First-principles data

When hafnium platinum nickel silicide (HfPtNi₂Si₄) [Pm] is calculated with r²SCAN, the average distance from the Hf site to its 16 nearest neighbors is 3.059 Å. When intermetallic Hf₂V₂WMo [C2/m] is calculated with GGA-PBE, the average distance from the Hf site to its 16 nearest neighbors is 3.124 Å.